Calculated properties

Task: estimate the an optimally tuned hybrid with spin-orbit coupling result for LiMg2InTe4 [I-42m].
Answer: computed band-gap energy 3.07 eV

Q: What does r²SCAN+U+rVV10 give for MoLa₃O₆ [R3̄]?
A: The computed band-gap energy is 2.86 eV.

Q: What does hybrid DFT (HSE06) give for Ta₂Be₃N₄ [P6₃/mmc]?
A: The computed band-gap energy is 1.62 eV.

Q: What does HSE06 with spin-orbit coupling give for 2H-AuAlO2 [P63/mmc]?
A: The computed band-gap energy is 1.72 eV.